Computed values

Compound	Symmetry	Method	Mean atomic volume [Å³/atom]
AlRbTe2	I4/mcm, tetragonal	TPSS	35